First-principles data

| Compound | Symmetry | System | Functional | Ionization energy [eV] | experiment |
|---|---|---|---|---|---|
| InAs | P42/mnm | (001) surface, 4.3 Å film | hybrid DFT (HSE06) | 5.8 | InAs (F-43m): ionisation energy 5.31 eV (photothreshold) |
| Na2UO4 (sodium uranium oxide) | Pbam | (100) face, t_film = 14.2 Å | hybrid DFT (HSE06) | 6.7 | - |